Simulation summary

Crystal  Space group  Method  Remark  B_0 [GPa]
CuAgAl2Br8  C2  PBEsol  doubtful: it relaxed to a cell whose proportions differ from the given one's by over 8%  8